Simulation summary

MS-B86bl predicts that Zn2AgLa (F-43m, cubic) (fixed ScAgZn2 cell) has an average DOS within approximately ±0.2 eV of the Fermi level of 0.296 states/eV per atom and a mean Fermi speed of 5.589 10⁵ m/s.